- Pt₃SeS₅ [R3], freestanding sheet, layer count 1: optB88-vdW (remark: doubtful: it includes the strain energy of another functional's geometry) formation energy -0.4 eV/atom
- Hf₂AsO₂Cl [P2₁]: PBE formation energy -2.2 eV/atom
- TiHfN [Cmmm]: r2SCAN+SOC (remark: doubtful: it includes the strain energy of another functional's geometry) formation energy -1.4 eV/atom
- GaAlY₂O₆ [R3̄]: r2SCAN (remark: doubtful: it includes the strain energy of another functional's geometry) formation energy -3.3 eV/atom
- GaAl₃Te₂Se₂, freestanding sheet: PET-OMAD-S (machine-learned potential) formation energy -0.4 eV/atom
- GeBiSbSe4 [R3m]: r2SCAN+rVV10 (remark: doubtful: it includes the strain energy of another functional's geometry) formation energy -0.3 eV/atom
- α-quartz GeO₂ [P3₂21]: PBEsol formation energy -1.6 eV/atom; vs experimental value: formation enthalpy -131.7 kcal/mol (quartz type)
- Zn₄S₃Te [Amm2]: PET-MAD-S 1.6 (machine-learned potential) formation energy -0.9 eV/atom